First-principles data

Within r2SCAN, an In2Al2N3P(11-20) slab (P3m1) (6.8 Å film) is found to have a γ_surf of 0.49 J m⁻².
Within r2SCAN, the (100) surface of Ba2ThS6 (P42/nmc) (8.2 Å film) is found to have a γ_surf of 0.53 J m⁻².
The (110) surface of CaMg2Cu2 (Cmc21) (8.1 Å film) was studied in r2SCAN, where its γ_surf equals 0.98 J m⁻².
Within HSE06, a RuCo2CuAl4(100) slab (I4/mmm) (7.9 Å film) (remark: doubtful: it includes the strain energy of another functional's geometry) is found to have a γ_surf of 1.71 J m⁻².
The (010) surface of Sc2AlNbO7 (Cm) (13.3 Å film) was studied in r2SCAN, where its γ_surf equals 1.32 J m⁻².
Within rev-vdW-DF2, the (001) surface of CaPd4P2 (P42/mnm) (3.7 Å film) (remark: doubtful: it includes the strain energy of another functional's geometry) is found to have a γ_surf of 1.36 J m⁻².
The (100) surface of LaRuIrP2 (P4/nmm) (6.3 Å film) was studied in PBEsol, where its γ_surf equals 1.68 J m⁻².
a HfNb2Mo8(100) slab (C2/m) (7.8 Å film) was studied in r²SCAN+rVV10+SOC (remark: doubtful: it includes the strain energy of another functional's geometry), where its γ_surf equals 3.50 J m⁻².
Within r²SCAN+SOC, a ZrGe3(001) slab (Cmcm) (7.6 Å film) (remark: doubtful: it includes the strain energy of another functional's geometry) is found to have a γ_surf of 0.98 J m⁻².
a BaAuIn2Si(100) slab (I4mm) (4.6 Å film) was studied in PET-MAD-S 1.6 (machine-learned potential), where its γ_surf equals 0.74 J m⁻².
Within HSE06, a SrSn2Ge2(10-11) slab (P-3m1) (10.6 Å film) (remark: doubtful: it includes the strain energy of another functional's geometry) is found to have a γ_surf of 0.44 J m⁻².
a D022-TiNi3(100) slab (3.5 Å film) was studied in MEAM (force field), where its γ_surf equals 2.28 J m⁻².
Within HSE06, a CrWCN(11-20) slab (P3m1) (4.2 Å film) (remark: doubtful: it includes the strain energy of another functional's geometry) is found to have a γ_surf of 2.95 J m⁻².
a WMoGe2(11-20) slab (P-6m2) (7.9 Å film) was studied in HSE06 (remark: doubtful: it includes the strain energy of another functional's geometry), where its γ_surf equals 2.27 J m⁻².
Within WC, the (11-20) surface of AgCl (R3m) (10.4 Å film) (remark: doubtful: it includes the strain energy of another functional's geometry) is found to have a γ_surf of 0.08 J m⁻².
Within r²SCAN+SOC, the (100) surface of SrAg4 (I4/mmm) (6.4 Å film) is found to have a γ_surf of 0.79 J m⁻².
Within PET-OMAD-S (machine-learned potential), a VTi3C3N(11-20) slab (R3m) (7.5 Å film) is found to have a γ_surf of 3.57 J m⁻².
The (0001) surface of Y4Ir2Pd (R-3m) (15.6 Å film) was studied in HSE06 (remark: doubtful: it includes the strain energy of another functional's geometry), where its γ_surf equals 0.97 J m⁻².
a La4AsTe3(10-10) slab (R-3m) (6.4 Å film) was studied in SG4 (remark: doubtful: it includes the strain energy of another functional's geometry), where its γ_surf equals 1.02 J m⁻².
Within HSE06, the (110) surface of Zr2Pd2AlSb (I-42d) (6.6 Å film) (remark: doubtful: it includes the strain energy of another functional's geometry) is found to have a γ_surf of 1.83 J m⁻².
a SrCaAu2Sn2(11-20) slab (P-3m1) (7.2 Å film) was studied in HSE12s (remark: doubtful: it includes the strain energy of another functional's geometry), where its γ_surf equals 0.88 J m⁻².
a PtPd2Cu(001) slab (Cmcm) (9.6 Å film) was studied in PET-OMAD-S (machine-learned potential), where its γ_surf equals 1.84 J m⁻².
Within HSE12, a CaAuIn(100) slab (Pnma) (10.9 Å film) (remark: doubtful: it includes the strain energy of another functional's geometry) is found to have a γ_surf of 0.89 J m⁻².
Within HSE06, an Au3Zn(11-20) slab (P-6m2) (4.4 Å film) (remark: doubtful: it includes the strain energy of another functional's geometry) is found to have a γ_surf of 0.95 J m⁻².
a MnAl(110) slab (Pm-3m) (10.3 Å film) was studied in MACE-MPA-0 (machine-learned potential), where its γ_surf equals 1.73 J m⁻².
Within PBEsol, a MnCoZn2(100) slab (I4/mmm) (5.5 Å film) is found to have a γ_surf of 1.85 J m⁻².
Within SevenNet-l3i5 (machine-learned potential), a gamma-TaNO(001) slab (19.2 Å film) is found to have a γ_surf of 1.07 J m⁻².
Within PET-MAD-S 1.6 (machine-learned potential), the (110) surface of V5Cr4 (I4/mmm) (12.3 Å film) is found to have a γ_surf of 3.14 J m⁻².
a RbMgSb(100) slab (P4/nmm) (21.8 Å film) was studied in PET-OMAD-S (machine-learned potential), where its γ_surf equals 0.43 J m⁻².
Within PET-OMat-S (machine-learned potential), a TiTaGe(001) slab (I4/mmm) (7.1 Å film) is found to have a γ_surf of 1.19 J m⁻².
Within PBEsol, a WIr3(111) slab (Pm-3m) (6.7 Å film) is found to have a γ_surf of 2.77 J m⁻².
a Ba3Al2GeSi(100) slab (Imm2) (10.7 Å film) was studied in HISS (remark: doubtful: it includes the strain energy of another functional's geometry), where its γ_surf equals 0.86 J m⁻².